DFT results

| crystal | space group | case | method | substitution energy [eV] |
|---|---|---|---|---|
| LaAuS₂ | C2/m, No. 12 | Hf_La defect, 1 in 9 | PET-OMat-S+D3(BJ) (machine-learned potential) | 1.79 |